VAsO<sub>5</sub> (vanadium(V) oxide arsenate) (space group P-1), biaxially strained by +3% in the (001) plane, cell otherwise fixed | PBE+D3(BJ) (remark: doubtful) | electron effective mass m* 4.93 m_e
Be<sub>2</sub>YN<sub>2</sub>Cl (space group P-6m2), -0.8% biaxial strain parallel to (0001) | LDA | electron effective mass m* 0.98 m_e
ordered Zn<sub>0.75</sub>Cd<sub>0.25</sub>Te (space group P6<sub>3</sub>mc) | LDA | electron effective mass m* 0.08 m_e
cubic perovskite barium zirconium oxide, +0.75% [001] uniaxial strain | PBEsol | electron effective mass m* 0.48 m_e